DFT results

Crystal; Space group; System; Method; Remark; Work function [eV]
Sn₆InRh₄(001) surface; I4̄2m; t_film = 4.8 Å; HSE06 hybrid DFT; -; 4.66
MoSnSe₃Te; Pm; two-dimensional crystal, layer count 1; MVS; doubtful; 5.81
NbTiSi₄(110) surface; F222; t_film = 4.1 Å; GGA-PBEsol; -; 4.20
W₂Ta(001) surface; C2/m; t_film = 18.2 Å; GGA-PBEsol; -; 3.86
Ag₂Au₅(001) surface; C2/c; t_film = 11.2 Å; GGA-PBEsol; -; 4.84
Zn₂LaMg₂(100) surface; I4/mmm; t_film = 8.6 Å; rMS-RPBEl; -; 3.15
Pt₂YCa; -; (110)-cut slab, around 10 Å in thickness, indices relative to the ordered structure's axes, outermost Ca exchanged for Sc; r2SCAN meta-GGA; -; 3.53
Ca4PdAg; P4/mcc; (101) surface, 9.5 Å film; HISS; -; 2.90
L21 AlNi₂V(110) surface; -; t_film = 8.1 Å; mBEEF; -; 4.65
Co₂ZrMg(110) surface; Fm3̄m; t_film = 6.5 Å; HSEsol+SOC; -; 3.98
InIrY₂(110) surface; P4/mmm; t_film = 4.9 Å; r²SCAN+SOC; -; 3.34
InAuZr(112̄0) surface; P6₃mc; t_film = 4.6 Å; HSE06 hybrid DFT; -; 4.38